Calculated properties

Calculations on gaseous ScBr2(NH2) (name: amidodibromoscandium) with B2GP-PLYP-D3(BJ)//ωB97X-D3(BJ) (remark: not checked against measurements) yield an ionization energy without geometry relaxation of 10.16 eV, an adiabatic ionization potential of 9.38 eV, an E(neutral) − E(anion) with both at the neutral equilibrium geometry of 0.95 eV, an electron affinity E(optimized neutral) − E(optimized anion) of 1.17 eV and an E(neutral) − E(anion) at the anion's equilibrium geometry of 1.37 eV. With B2GP-PLYP-D3(BJ)//ωB97X-D3(BJ), we obtain for gaseous La(SH)2 (name: bis(sulfanyl)lanthanum) (remark: not checked against measurements) an ionization energy without geometry relaxation of 5.78 eV, an adiabatic ionization potential of 5.61 eV and an E(neutral) − E(anion) with both at the neutral equilibrium geometry of 1.12 eV. With B2GP-PLYP-D3(BJ)//ωB97X-D3(BJ), we obtain for gaseous IrI3 (name: iridium triiodide) (remark: not checked against measurements; includes a large, rough spin-orbit shift; a ground state's spin is unsure) an ionization energy without geometry relaxation of 8.00 eV. With ωB97M-V//ωB97X-D3(BJ), we obtain for gaseous GeMe3I (name: iodotrimethylgermane) (remark: not checked against measurements) an ionization energy without geometry relaxation of 8.95 eV, an adiabatic ionization potential of 8.62 eV and an AEA (anion consists of loosely bound fragments) of 0.19 eV. Calculations on gaseous Nb(NEt2)2 (name: bis(diethylamido)niobium) with r2SCAN-D4//ωB97X-D3(BJ) (remark: not checked against measurements) yield an ionization energy without geometry relaxation of 5.77 eV, an AIE (cation rearranges) of 5.42 eV, an E(neutral) − E(anion) with both at the neutral equilibrium geometry of 0.04 eV, an electron affinity E(optimized neutral) − E(optimized anion) of 0.10 eV and an E(neutral) − E(anion) at the anion's equilibrium geometry of 0.08 eV. With CCSD(T)//ωB97X-D3(BJ), we obtain for gaseous Sb(OH) (name: hydroxoantimony) (remark: not checked against measurements) an ionization energy without geometry relaxation of 8.04 eV, an adiabatic ionization potential of 7.97 eV, an E(neutral) − E(anion) with both at the neutral equilibrium geometry of 0.95 eV, an electron affinity E(optimized neutral) − E(optimized anion) of 1.06 eV and an E(neutral) − E(anion) at the anion's equilibrium geometry of 1.11 eV. With ωB97M-V//ωB97X-D3(BJ), we obtain for gaseous ZnHF (name: fluorohydridozinc) (remark: not checked against measurements) an ionization energy without geometry relaxation of 12.76 eV, an adiabatic ionization potential of 12.26 eV, an electron affinity E(optimized neutral) − E(optimized anion) of 0.04 eV and an E(neutral) − E(anion) at the anion's equilibrium geometry of 1.01 eV. Calculations on gaseous Bi(SiH3)3 (name: tris(silyl)bismuth) with B2GP-PLYP-D3(BJ)//ωB97X-D3(BJ) (remark: not checked against measurements) yield an ionization energy without geometry relaxation of 8.68 eV, an adiabatic ionization potential of 7.76 eV, an electron affinity E(optimized neutral) − E(optimized anion) of 0.32 eV and an E(neutral) − E(anion) at the anion's equilibrium geometry of 1.38 eV. With B2GP-PLYP-D3(BJ)//ωB97X-D3(BJ), we obtain for gaseous NiHCl (name: chlorohydridonickel) (remark: not checked against measurements) an ionization energy without geometry relaxation of 11.19 eV, an AIE (cation rearranges) of 7.77 eV, an E(neutral) − E(anion) with both at the neutral equilibrium geometry of 2.74 eV, an electron affinity E(optimized neutral) − E(optimized anion) of 2.95 eV and an E(neutral) − E(anion) at the anion's equilibrium geometry of 2.98 eV. With PBE0-D3(BJ)//ωB97X-D3(BJ), we obtain for gaseous ScH(vinyl)2 (name: hydridodivinylscandium) (remark: not checked against measurements) an ionization energy without geometry relaxation of 8.90 eV, an AIE (cation rearranges) of 5.57 eV, an E(neutral) − E(anion) with both at the neutral equilibrium geometry of 0.25 eV, an EA (adiabatic, to the rearranged anion) of 0.46 eV and a vertical photodetachment energy of the anion in its rearranged form of 0.81 eV. Calculations on gaseous P(O)H (name: hydridooxophosphorus) with r2SCAN-D4//ωB97X-D3(BJ) (remark: not checked against measurements) yield an ionization energy without geometry relaxation of 10.15 eV, an adiabatic ionization potential of 10.10 eV, an E(neutral) − E(anion) with both at the neutral equilibrium geometry of 1.13 eV, an electron affinity E(optimized neutral) − E(optimized anion) of 1.28 eV and an E(neutral) − E(anion) at the anion's equilibrium geometry of 1.33 eV. With r2SCAN-D4//ωB97X-D3(BJ), we obtain for gaseous PMe2 (name: dimethylphosphorus) (remark: not checked against measurements) an ionization energy without geometry relaxation of 8.27 eV, an adiabatic ionization potential of 8.04 eV, an E(neutral) − E(anion) with both at the neutral equilibrium geometry of 0.36 eV, an electron affinity E(optimized neutral) − E(optimized anion) of 0.45 eV and an E(neutral) − E(anion) at the anion's equilibrium geometry of 0.47 eV. Calculations on gaseous GaMe(OH2) (name: aqua(methyl)gallium) with PBE0-D3(BJ)//ωB97X-D3(BJ) (remark: not checked against measurements) yield an ionization energy without geometry relaxation of 7.19 eV and an adiabatic ionization potential of 6.86 eV. Calculations on gaseous AlH(NHMe) (name: hydrido(methylamido)aluminium) with r2SCAN-D4//ωB97X-D3(BJ) (remark: not checked against measurements) yield an ionization energy without geometry relaxation of 7.72 eV, an adiabatic ionization potential of 6.92 eV, an E(neutral) − E(anion) with both at the neutral equilibrium geometry of 0.50 eV, an electron affinity E(optimized neutral) − E(optimized anion) of 0.86 eV and an E(neutral) − E(anion) at the anion's equilibrium geometry of 1.12 eV. With CCSD(T)//ωB97X-D3(BJ), we obtain for gaseous Zn(OMe)2 (name: dimethoxozinc) (remark: not checked against measurements) an ionization energy without geometry relaxation of 10.00 eV, an adiabatic ionization potential of 9.60 eV, an electron affinity E(optimized neutral) − E(optimized anion) of 0.38 eV and an E(neutral) − E(anion) at the anion's equilibrium geometry of 1.66 eV. With PBE0-D3(BJ)//ωB97X-D3(BJ), we obtain for gaseous Hf(MeCp)2 (name: bis(methylcyclopentadienyl)hafnium) (remark: not checked against measurements; a ground state's spin is unsure) an ionization energy without geometry relaxation of 5.32 eV, an adiabatic ionization potential of 5.12 eV and an E(neutral) − E(anion) with both at the neutral equilibrium geometry of 0.24 eV. With ωB97M-V//ωB97X-D3(BJ), we obtain for gaseous ReMe4 (name: tetramethylrhenium) an ionization energy without geometry relaxation of 6.33 eV. Calculations on gaseous Hf(SH)4 (name: tetrakis(sulfanyl)hafnium) with CCSD(T)//ωB97X-D3(BJ) (remark: not checked against measurements) yield an ionization energy without geometry relaxation of 9.95 eV, an adiabatic ionization potential of 9.27 eV, an E(neutral) − E(anion) with both at the neutral equilibrium geometry of 0.59 eV, an electron affinity E(optimized neutral) − E(optimized anion) of 1.19 eV and an E(neutral) − E(anion) at the anion's equilibrium geometry of 1.55 eV. Calculations on gaseous LaH(vinyl)2 (name: hydridodivinyllanthanum) with CCSD(T)//ωB97X-D3(BJ) (remark: not checked against measurements) yield an ionization energy without geometry relaxation of 8.34 eV, an AIE (cation rearranges) of 5.06 eV, an E(neutral) − E(anion) with both at the neutral equilibrium geometry of 0.47 eV, an electron affinity E(optimized neutral) − E(optimized anion) of 0.60 eV and an E(neutral) − E(anion) at the anion's equilibrium geometry of 0.68 eV. Calculations on gaseous Mo(O)Me (name: methyloxomolybdenum) with CCSD(T)//ωB97X-D3(BJ) (remark: not checked against measurements) yield an ionization energy without geometry relaxation of 7.70 eV, an adiabatic ionization potential of 7.52 eV and an E(neutral) − E(anion) with both at the neutral equilibrium geometry of 1.08 eV. Calculations on gaseous ZrH(NHMe)3 (name: hydridotris(methylamido)zirconium) with B2GP-PLYP-D3(BJ)//ωB97X-D3(BJ) (remark: not checked against measurements) yield an ionization energy without geometry relaxation of 8.62 eV and an adiabatic ionization potential of 7.73 eV. With r2SCAN-D4//ωB97X-D3(BJ), we obtain for gaseous Mo(CO)(N2) (name: carbonyl(dinitrogen)molybdenum) (remark: a ground state's spin is unsure) an ionization energy without geometry relaxation of 6.94 eV. With PBE0-D3(BJ)//ωB97X-D3(BJ), we obtain for gaseous PhCF3 (name: trifluoromethylbenzene) an ionization energy without geometry relaxation of 9.73 eV and an adiabatic ionization potential of 9.48 eV. With PBE0-D3(BJ)//ωB97X-D3(BJ), we obtain for gaseous HfF3(NMe2) (name: (dimethylamido)trifluorohafnium) (remark: not checked against measurements) an ionization energy without geometry relaxation of 8.97 eV, an electron affinity E(optimized neutral) − E(optimized anion) of 0.07 eV and an E(neutral) − E(anion) at the anion's equilibrium geometry of 1.67 eV.